Calculated properties

Crystal  Space group  Method  me* [m0]
Li2NdSe4Tm  P2/m, No. 10  r²SCAN  0.47
Sr6TeSe2S3  C2/m  r2SCAN+rVV10  0.40
Cl5KLiSc  C2/c, No. 15  r2SCAN+rVV10  3.00
Ta2MoO6  P-31m  r2SCAN+U  1.40
C5H7Cl2N5  Pnma, No. 62  r2SCAN+rVV10  2.50
S4Se2Ta2V  Cm, No. 8  r2SCAN+rVV10  4.50
CrF6Ra  C2/m, No. 12  r2SCAN+U  23.00
CsGdMo2O8  P2/c, No. 13  r²SCAN  3.30